Simulation summary

LAK + Landauer transport predicts that aluminum at a Σ5 coincidence-site-lattice symmetric tilt boundary in fcc Rh, (310) plane and [001] tilt axis (substituting for Rh, 1.09 solute atoms per nm²) (remark: the same calculation in r2SCAN missed its lab check on pure metals' clean boundaries; may not be converged) has a ΔRA relative to the clean boundary of 0.029 fΩ m², a RA of 0.531 fΩ m², a mean probability of electron backscattering at the interface of 55.8 % and a Landauer conductance per unit cross-sectional area of 1.052 ×10¹⁵ S/m².
ωB97X-D3(BJ) gives gaseous BiPh3 (name: triphenylbismuth) a r(Bi-C) (center to ligand) of 2.217 angstrom and a C-Bi-C bond angle of 94 degrees.
LAK on r2SCAN geometries gives an O atom (bonded to 3 Ga; 3.17 Å from the defect) at an O vacancy (charge 0; the missing O was bonded to 1 In, 1 Ga and 1 Zn; nearest metals Ga at 1.4 Å, Zn at 2.0 Å, In at 2.0 Å, In at 3.3 Å and Zn at 3.4 Å) in non-crystalline In–Ga–Zn oxide with [In]:[Ga]:[Zn] = 2:3:1 (remark: such values missed their lab check; a learned potential made the glass) a ¹⁷O quadrupolar coupling constant C_Q of 4.77 MHz.
r2SCAN+rVV10 predicts that the N adatom defect in free-standing monolayer InSe (remark: the same atoms are lower as another defect; not checked against measurements) has an E_f(q = 0), N2 gas reference of 3.67 eV.
HISS + one-dimensional multiphonon theory with HSE06 coupling predicts that an O vacancy defect complexed with an O vacancy defect in indium gallium zinc oxide (InGaZnO4) (P2/m) (with its cations ordered, on the O site with 1 Ga + 3 In neighbours at a mean 2.15 Å and the O site with 1 Ga + 3 In neighbours at a mean 2.15 Å, net spin 1 μB at charge +3 and 0 μB at charge +2) (remark: one charge is never the lowest (negative U); an unsure charge correction; other routes probably dominate; the repulsion is overstated; depends on where the coupling is taken; such values missed their lab check badly, and real capture can be far faster) has a hole capture cross-section σp at 300 K via direct multiphonon emission, defect charge q = +2 before capture of 1.4e-24 cm².
r2SCAN+rVV10 gives one Ar atom in AlN in the amorphous state (at one cell's bottleneck, in a ring of 5 Al and 5 N atoms, centred 1.68 Å from the nearest atom of the undisturbed glass, closest contact Ar to N 2.36 Å) (remark: not checked against measurements; a learned potential made the glass; bonds of the glass change; a lower path may be missing) an overall permeation barrier along the optimal minimum-energy path (MEP) through the glass, referenced to the isolated gas species of 7.47 eV, a diffusion energy barrier ΔE_diff (top of the easiest pathway through the glass, with the lowest-energy site as zero) of 4.12 eV and a permeation-barrier zero-point correction ΔE_ZPE of 0.04 eV.
rev-vdW-DF2 on r2SCAN+rVV10 geometries gives one Ti atom on free-standing monolayer 1T-HfS2 with one S vacancy in the upper face (remark: the same calculation in r2SCAN+rVV10 missed its lab check; may not be converged) an ETS (through-sheet penetration, free atom = 0) of -2.54 eV and an energy at the top of the pass-through path measured from the adatom state on the pristine monolayer of 2.17 eV.
LC-ωPBE-D3(BJ)/SMD//B3LYP-D4 predicts that the reaction of the silicon oxynitride model cluster Si(OSiH3)3-NHSiH3 with aqueous F⁻ to break the Si–N bond (3 further explicit waters, etchant at 1 mol/L, associative path) (remark: this method missed its lab check; ωB97M-V's Si-N barriers are far below those from measured etch rates) has a Gibbs energy of activation at 25 °C taken as the largest increase from the reactants or any preceding minimum of 81.0 kJ mol⁻¹ and a log10 of the Eyring rate constant per bond (s⁻¹) at 25 °C and 1 M etchant of -1.4.
one-shot HSE06 on r2SCAN+rVV10 orbitals and geometries gives a free-standing (100) film of 6 cation layers cut from polar orthorhombic (Pca21) ZrO2 (polar axis c, 1×2 cell, bare, doped with 1 Al for Zr and 1 interstitial H per 51 Å² cell, dopants in the second cation layer) (remark: the same calculation in r2SCAN+rVV10 missed its lab check; the doped film is only metastable; the doped film is only metastable with the dopants in the middle) a ΔE_seg vs. mid-slab site (< 0 if segregation is favored) of -0.225 eV per Al.
r2SCAN-D4//ωB97X-D3(BJ) gives the formation of the CrO2⁺/F⁻ ion pair in electron collisions with free CrO2F molecules (remark: not checked against measurements; the double hybrid and the other functionals disagree) a thermodynamic threshold (T = 0 K) of 11.59 eV.
LAK on r2SCAN geometries gives a Ga atom (bonded to 4 O; to 5 O without the defect; 3.56 Å from the defect) at an O vacancy holding one H (charge +1; as H on metal; the missing O was bonded to 2 In and 1 Ga; nearest metals Ga at 1.7 Å, In at 2.1 Å, In at 2.8 Å, Ga at 3.1 Å and Ga at 3.2 Å) in amorphous oxide of In and Ga in the atomic ratio 1:1 (remark: such values missed their lab check; a learned potential made the glass) a C_Q (e²qQ/h) of ⁷¹Ga of -17.9 MHz.
ωB97M-V//ωB97X-D3(BJ) gives the gas-phase oxidative addition IrCl(CO)3 + H2 → IrH2Cl(CO)3 (remark: this method missed its lab check on transition metals' reaction enthalpies) a ΔH of reaction at 298 K of -36.9 kJ mol⁻¹, a Gibbs free energy of reaction at 100 °C and 1 bar of 6.9 kJ mol⁻¹, a Gibbs free energy of reaction at 200 °C and 1 bar of 19.2 kJ mol⁻¹, a Gibbs free energy of reaction at 300 °C and 1 bar of 31.7 kJ mol⁻¹ and a Gibbs free energy of reaction at 400 °C and 1 bar of 44.2 kJ mol⁻¹.
CCSD(T)//ωB97X-D3(BJ) predicts that the gas-phase dissociative electron attachment e⁻ + AlH(NMe2)2 → AlH(NMe2) + NMe2⁻ (remark: not checked against measurements) has a thermodynamic threshold (T = 0 K) of 3.45 eV.
r2SCAN on HSE06 geometries predicts that substitutional Y on the Hf site complexed with an O vacancy defect in monoclinic hafnium(IV) oxide (P21/c) (charge 0, spin 1/2, on the O site with 3 Hf at a mean 2.08 Å, about C1 symmetry, nucleus: Y with 6 O at 2.14 to 2.29 Å, part of the defect, 4.03 Å from the atom with the most spin) has a spin density integrated over the atom's Voronoi cell of 0.159 electrons.
DFT (r2SCAN) predicts that an In atom (with a share of the trapped electrons; neighbours O at 2.10, 2.11, 2.16 and 2.29 Å; nearest metal In at 3.20 Å; 2.28 Å from the defect) at an O vacancy (charge 0; the missing O was bonded to 3 In; nearest metals In at 1.8 Å, In at 2.3 Å, In at 2.3 Å, In at 3.1 Å and In at 3.6 Å) in non-crystalline In–Ga–Zn oxide with [In]:[Ga]:[Zn] = 10:1:1 (remark: not checked against measurements; a learned potential made the glass; it may ionize in a larger cell; with the core hole its sign may differ) has an initial-state contribution to the In 1s binding energy shift from the average over In atoms in the defect-free film of 0.53 eV and a change in the atom's initial-state In 1s binding energy on introducing the defect of 0.27 eV.
DFT (r2SCAN) gives InAs:Ge (F-43m, N_Ge = 5.6×10²⁰ cm⁻³, 3.12% of In sites) (periodic array of neutral dopants, at the undoped r2SCAN+rVV10 lattice, no spin-orbit coupling) (remark: not checked against measurements) a VBM shift upon doping, with host-core alignment of -0.036 eV, a Bloch character retained by the valence band edge of 99 %, a projection of the VBM state onto Ge of 0.3 %, an EC(doped) − EC(undoped) with the host cores aligned of -0.167 eV, a spectral weight retained by the conduction band edge of 90 % and a Ge contribution to the conduction band minimum of 3.9 %.